Computed values

Calculations on Al-site Ca next to O-site N (Ca_Al–N_O) in α-Al₂O₃ [R3̄c] (charge -1, spin 1/2, about C1 symmetry, nucleus: O with 3 Al at 1.81 to 1.93 Å and 1 Ca at 2.29 Å, 2.72 Å from the atom with the most spin) with DFT-HSE06 yield an isotropic ¹⁷O hyperfine coupling a of -4.03 MHz, an axial ¹⁷O hyperfine coupling b (A∥ = a + 2b) of -2.13 MHz, a quadrupole coupling eQVzz/h of ¹⁷O of 3.31 MHz, a field-gradient asymmetry η of 0.62, a net spin on the atom (in its Voronoi cell) of 0.011 electrons and a net s spin on the atom (in its PAW sphere) of 0.001 electrons.
With DFT-HSE06, we obtain for Zr-site Tc (Tc_Zr) in monoclinic ZrO₂ [P2₁/c] (charge -1, spin 1, about C1 symmetry, nucleus: O with 3 Zr at 2.13 to 2.25 Å and 1 Tc at 2.22 Å, 2.22 Å from the atom with the most spin) an isotropic ¹⁷O hyperfine coupling a of -5.77 MHz, an axial ¹⁷O hyperfine coupling b (A∥ = a + 2b) of -1.92 MHz, a quadrupole coupling eQVzz/h of ¹⁷O of -1.47 MHz, a field-gradient asymmetry η of 0.62, a net spin on the atom (in its Voronoi cell) of 0.027 electrons and a net s spin on the atom (in its PAW sphere) of 0.001 electrons.
With DD-PBE0 on HSE06 geometries, we obtain for W on Hf's site next to Y on Hf's site in monoclinic HfO2 [P21/c] (charge -1, spin 1, about C1 symmetry, nucleus: O with 1 W at 1.99 Å, 1 Hf at 2.03 Å and 1 Y at 2.29 Å, 1.99 Å from the atom with the most spin) an isotropic ¹⁷O hyperfine coupling a of 0.11 MHz, an axial ¹⁷O hyperfine coupling b (A∥ = a + 2b) of -2.63 MHz, a quadrupole coupling eQVzz/h of ¹⁷O of -2.79 MHz and a net spin on the atom (in its Voronoi cell) of 0.065 electrons.